First-principles data

We ran r2SCAN on Sn4BaTe5 (R-3m) and found that its net magnetic moment is 0.0 μB/atom.

We ran r2SCAN+U on orthorhombic perovskite CoCaO3 and found that its largest atomic moment is 2.27 μB, its magnetisation is 0.00 T, its size of the spin polarisation at Fermi level is 0.0 % and its lead of parallel spins over the best other order is -19 meV per magnetic atom.